Simulation summary

At the r2SCAN meta-GGA level, AgIrS2 (P6_3/mmc) shows an electrons per atom (filled shells, Ag 4d) of 9.8, a band centre from the valence band top (filled shells, Ag 4d) of -3.93 eV, an electrons per atom (filled shells, Ir 5d) of 7.6, a band centre from the valence band top (filled shells, Ir 5d) of -2.65 eV, an electrons per atom (filled shells, S 3p) of 4.5 and a band centre from the valence band top (filled shells, S 3p) of -4.20 eV. According to r²SCAN+rVV10, C8H20N22O6 (P-1) has an electrons per atom (filled shells, N 2p) of 3.2 and a band centre from the valence band top (filled shells, N 2p) of -5.09 eV. At the r2SCAN meta-GGA level, Y2Pt4InAl (P-3m1) shows an electrons per atom (filled shells, In 5p) of 2.1, a band centre from the Fermi level (filled shells, In 5p) of -3.63 eV, an electrons per atom (filled shells, Al 3p) of 2.1 and a band centre from the Fermi level (filled shells, Al 3p) of -3.52 eV. At the r2SCAN meta-GGA level, ClF5K2Te (P2_1/c) shows an electrons per atom (filled shells, K 3p) of 6.0, a band centre from the valence band top (filled shells, K 3p) of -10.94 eV, an electrons per atom (filled shells, Te 5s) of 1.6, a band centre from the valence band top (filled shells, Te 5s) of -8.31 eV, an electrons per atom (filled shells, Te 5p) of 1.5 and a band centre from the valence band top (filled shells, Te 5p) of -5.15 eV. According to r2SCAN meta-GGA, F2LiO2Ta (P2_1/c) has an electrons per atom (filled shells, Ta 5d) of 2.2, a band centre from the valence band top (filled shells, Ta 5d) of -3.54 eV, an electrons per atom (filled shells, O 2p) of 4.9, a band centre from the valence band top (filled shells, O 2p) of -1.82 eV, an electrons per atom (filled shells, F 2p) of 5.6 and a band centre from the valence band top (filled shells, F 2p) of -2.97 eV. At the r2SCAN meta-GGA level, Pt5SbSi (P4/mmm) shows an electrons per atom (filled shells, Pt 5d) of 9.1, a band centre from the Fermi level (filled shells, Pt 5d) of -3.83 eV, an electrons per atom (filled shells, Si 3p) of 2.8, a band centre from the Fermi level (filled shells, Si 3p) of -5.56 eV, an electrons per atom (filled shells, Sb 5s) of 1.7 and a band centre from the Fermi level (filled shells, Sb 5s) of -10.45 eV. According to r2SCAN meta-GGA, O6RhSbSr2 (P2_1/c) has an electrons per atom (filled shells, Rh 4d) of 7.3, a band centre from the valence band top (filled shells, Rh 4d) of -2.38 eV, an electrons per atom (filled shells, Sb 5s) of 0.7, a band centre from the valence band top (filled shells, Sb 5s) of -9.40 eV, an electrons per atom (filled shells, Sb 5p) of 1.1 and a band centre from the valence band top (filled shells, Sb 5p) of -6.10 eV. According to r2SCAN meta-GGA, TiRuIrPt (Pmmm) has an electrons per atom (filled shells, Ti 3d) of 2.8, a band centre from the Fermi level (filled shells, Ti 3d) of -2.46 eV, an electrons per atom (filled shells, Ru 4d) of 7.3, a band centre from the Fermi level (filled shells, Ru 4d) of -2.51 eV, an electrons per atom (filled shells, Ir 5d) of 7.9 and a band centre from the Fermi level (filled shells, Ir 5d) of -3.20 eV. According to r2SCAN meta-GGA, As4P2Pd6Sr3 (Immm) has an electrons per atom (filled shells, P 3p) of 3.7 and a band centre from the Fermi level (filled shells, P 3p) of -4.56 eV. According to r2SCAN meta-GGA, NbRu5Si2Zr2 (P4/mbm) has an electrons per atom (filled shells, Si 3p) of 2.7 and a band centre from the Fermi level (filled shells, Si 3p) of -4.87 eV. According to r²SCAN+rVV10, C28H30N4O14S2 (P-1) has an electrons per atom (filled shells, N 2p) of 3.2, a band centre from the valence band top (filled shells, N 2p) of -6.38 eV, an electrons per atom (filled shells, S 3p) of 1.5 and a band centre from the valence band top (filled shells, S 3p) of -6.78 eV. At the r²SCAN+rVV10 level, AgCsS2Zn (Cmme) shows an electrons per atom (filled shells, S 3p) of 5.2 and a band centre from the valence band top (filled shells, S 3p) of -2.33 eV.